Simulation summary

## Be2 F11 H4 Lu2 N1 [#173]
DFT-r2SCAN results
misfit strain for the best symmetry-preserving match to GaN(0001): 3.7 %
minimal coincident interface area (MCIA) with GaN(0001) at 2% tolerance: 114 Å²
misfit strain for the best simple symmetry-preserving match to GaN(0001): 3.7 %
ε_misfit on GaN(0001) (best simple lattice match): 3.7 %

## B1 Lu1 O3 [#176]
DFT-r2SCAN results
misfit strain for the best symmetry-preserving match to GaN(0001): 1.1 %
minimal coincident interface area (MCIA) with GaN(0001) at 2% tolerance: 35 Å²
misfit strain for the best simple symmetry-preserving match to GaN(0001): 1.1 %
ε_misfit on GaN(0001) (best simple lattice match): 1.1 %